AlBN2 (P3m1); SevenNet-0 (machine-learned potential); average volume per atom 8.2 Å³ per atom